When Al4GeO8 [C2/m] is calculated with r2SCAN, the average sound velocity v_m is 5.75 km/s, the max. P-wave velocity V_P over all directions is 10.61 km/s, the minimum acoustic velocity v_min over all propagation directions is 4.40 km/s, the polycrystalline acoustic impedance is 36.5 MRayl and the Cahill's glass limit of the phonon thermal conductivity at 300 K is 1.61 W/m-K.
We ran r2SCAN on CdBe4Te5 [I-4m2] and found that its average sound velocity v_m is 2.75 km/s, its max. P-wave velocity V_P over all directions is 4.52 km/s, its minimum acoustic velocity v_min over all propagation directions is 2.12 km/s, its polycrystalline acoustic impedance is 22.7 MRayl and its Cahill's glass limit of the phonon thermal conductivity at 300 K is 0.57 W/m-K.
When β-Ga2O3 is calculated with r2SCAN, the average sound velocity v_m is 4.04 km/s, the max. P-wave velocity V_P over all directions is 7.77 km/s, the minimum acoustic velocity v_min over all propagation directions is 2.83 km/s, the polycrystalline acoustic impedance is 41.3 MRayl and the Cahill's glass limit of the phonon thermal conductivity at 300 K is 1.32 W/m-K.
We ran r²SCAN+rVV10 on AgIn2AsTe2 [I-4m2] and found that its average sound velocity v_m is 1.88 km/s, its max. P-wave velocity V_P over all directions is 3.68 km/s, its minimum acoustic velocity v_min over all propagation directions is 1.32 km/s, its polycrystalline acoustic impedance is 20.5 MRayl and its Cahill's glass limit of the phonon thermal conductivity at 300 K is 0.37 W/m-K.
We ran r2SCAN on ZnHfN2 [P3m1] and found that its average sound velocity v_m is 3.48 km/s, its max. P-wave velocity V_P over all directions is 6.40 km/s, its minimum acoustic velocity v_min over all propagation directions is 2.47 km/s, its polycrystalline acoustic impedance is 55.2 MRayl and its Cahill's glass limit of the phonon thermal conductivity at 300 K is 1.11 W/m-K.
When Ra5MoN5 [C2/m] is calculated with r²SCAN+rVV10, the average sound velocity v_m is 1.60 km/s, the max. P-wave velocity V_P over all directions is 3.26 km/s, the minimum acoustic velocity v_min over all propagation directions is 0.91 km/s, the polycrystalline acoustic impedance is 19.2 MRayl and the Cahill's glass limit of the phonon thermal conductivity at 300 K is 0.34 W/m-K.
When Si2Se [Cmcm] is calculated with r2SCAN, the average sound velocity v_m is 2.47 km/s, the max. P-wave velocity V_P over all directions is 6.93 km/s, the minimum acoustic velocity v_min over all propagation directions is 1.46 km/s, the polycrystalline acoustic impedance is 13.4 MRayl and the Cahill's glass limit of the phonon thermal conductivity at 300 K is 0.60 W/m-K.
When Sm2MnTiO6 [P21/c] is calculated with r²SCAN+U, the average sound velocity v_m is 3.75 km/s, the max. P-wave velocity V_P over all directions is 6.65 km/s, the minimum acoustic velocity v_min over all propagation directions is 2.94 km/s, the polycrystalline acoustic impedance is 43.4 MRayl and the Cahill's glass limit of the phonon thermal conductivity at 300 K is 1.15 W/m-K.
When CuV5O12 [C2] is calculated with r²SCAN+U, the average sound velocity v_m is 3.38 km/s, the max. P-wave velocity V_P over all directions is 6.21 km/s, the minimum acoustic velocity v_min over all propagation directions is 2.71 km/s, the polycrystalline acoustic impedance is 20.3 MRayl and the Cahill's glass limit of the phonon thermal conductivity at 300 K is 1.02 W/m-K.
We ran r2SCAN on Mg2Ge3O8 [C2/m] and found that its average sound velocity v_m is 3.89 km/s, its max. P-wave velocity V_P over all directions is 8.66 km/s, its minimum acoustic velocity v_min over all propagation directions is 1.88 km/s, its polycrystalline acoustic impedance is 34.8 MRayl and its Cahill's glass limit of the phonon thermal conductivity at 300 K is 1.33 W/m-K.
We ran r2SCAN on chalcopyrite-type ZnSnP2 and found that its average sound velocity v_m is 3.41 km/s, its max. P-wave velocity V_P over all directions is 5.71 km/s, its minimum acoustic velocity v_min over all propagation directions is 2.53 km/s, its polycrystalline acoustic impedance is 24.2 MRayl and its Cahill's glass limit of the phonon thermal conductivity at 300 K is 0.74 W/m-K.
We ran r2SCAN on AgTaWO6 [R3] and found that its average sound velocity v_m is 1.90 km/s, its max. P-wave velocity V_P over all directions is 5.36 km/s, its minimum acoustic velocity v_min over all propagation directions is 0.87 km/s, its polycrystalline acoustic impedance is 37.8 MRayl and its Cahill's glass limit of the phonon thermal conductivity at 300 K is 0.76 W/m-K.
We ran r2SCAN on Li2PdO3 [C2/m] and found that its average sound velocity v_m is 3.95 km/s, its max. P-wave velocity V_P over all directions is 6.87 km/s, its minimum acoustic velocity v_min over all propagation directions is 3.02 km/s, its polycrystalline acoustic impedance is 32.6 MRayl and its Cahill's glass limit of the phonon thermal conductivity at 300 K is 1.40 W/m-K.
We ran r2SCAN on CaMg2P2 [P-3m1] and found that its average sound velocity v_m is 4.91 km/s, its max. P-wave velocity V_P over all directions is 7.45 km/s, its minimum acoustic velocity v_min over all propagation directions is 4.31 km/s, its polycrystalline acoustic impedance is 16.9 MRayl and its Cahill's glass limit of the phonon thermal conductivity at 300 K is 0.98 W/m-K.
We ran r2SCAN on Ta2O5 [Pmmn] and found that its average sound velocity v_m is 3.12 km/s, its max. P-wave velocity V_P over all directions is 7.02 km/s, its minimum acoustic velocity v_min over all propagation directions is 1.53 km/s, its polycrystalline acoustic impedance is 47.4 MRayl and its Cahill's glass limit of the phonon thermal conductivity at 300 K is 0.99 W/m-K.
When CuSbS2 [Pnma] is calculated with r²SCAN+D3, the average sound velocity v_m is 2.75 km/s, the max. P-wave velocity V_P over all directions is 4.80 km/s, the minimum acoustic velocity v_min over all propagation directions is 2.28 km/s, the polycrystalline acoustic impedance is 22.2 MRayl and the Cahill's glass limit of the phonon thermal conductivity at 300 K is 0.65 W/m-K.
When Sm2SiO4Se [Pbcm] is calculated with r2SCAN, the average sound velocity v_m is 3.43 km/s, the max. P-wave velocity V_P over all directions is 5.69 km/s, the minimum acoustic velocity v_min over all propagation directions is 2.82 km/s, the polycrystalline acoustic impedance is 36.3 MRayl and the Cahill's glass limit of the phonon thermal conductivity at 300 K is 0.95 W/m-K.
When La3BiO6 [Cmcm] is calculated with r2SCAN, the average sound velocity v_m is 2.52 km/s, the max. P-wave velocity V_P over all directions is 5.83 km/s, the minimum acoustic velocity v_min over all propagation directions is 1.68 km/s, the polycrystalline acoustic impedance is 28.9 MRayl and the Cahill's glass limit of the phonon thermal conductivity at 300 K is 0.69 W/m-K.
We ran r²SCAN+rVV10 on Cu2CdSnTe2Se2 [C2] and found that its average sound velocity v_m is 2.08 km/s, its max. P-wave velocity V_P over all directions is 4.02 km/s, its minimum acoustic velocity v_min over all propagation directions is 1.45 km/s, its polycrystalline acoustic impedance is 22.5 MRayl and its Cahill's glass limit of the phonon thermal conductivity at 300 K is 0.45 W/m-K.
When double perovskite Ba2ScTaO6 [Fm-3m] is calculated with r2SCAN, the average sound velocity v_m is 4.22 km/s, the max. P-wave velocity V_P over all directions is 6.52 km/s, the minimum acoustic velocity v_min over all propagation directions is 3.80 km/s, the polycrystalline acoustic impedance is 46.1 MRayl and the Cahill's glass limit of the phonon thermal conductivity at 300 K is 1.14 W/m-K.